Calculations on a 2D form of As2Se3 in C2/m, #12 (3 layers) with PBEsol+D3 yield an ionization potential of 4.98 eV.
Calculations on the (100) InGaAsSb surface in Pmm2, #25 (6.6 Å film) with DFT (PBE) yield an E_surf of 0.44 J/m².